Task: estimate the HSE06 result for the beryllium-zinc pair (Be_Ga–Zn_Ga) in gallium nitride (charge -1, spin 1/2, about C1 symmetry, nucleus: Ga with 4 N at 1.94 to 1.95 Å, 1.95 Å from the atom with the most spin) (remark: the isotropic part lacks core polarization).
Answer: isotropic ⁶⁹Ga hyperfine coupling a -101 MHz and axial ⁶⁹Ga hyperfine coupling b (A∥ = a + 2b) -1.04 MHz

Q: What does PBEsol on HSE06 geometries give for a gold atom occupying a gallium lattice site (Au_Ga) in β-gallium(III) oxide (charge -1, spin 1/2, on the Ga site with 6 O at a mean 2.00 Å, about C1 symmetry, nucleus: Ga with 4 O at 1.80 to 1.86 Å, 3.38 Å from the atom with the most spin) (remark: the isotropic part lacks core polarization)?
A: The isotropic ⁶⁹Ga hyperfine coupling a is 17.4 MHz and the axial ⁶⁹Ga hyperfine coupling b (A∥ = a + 2b) is 2.35 MHz.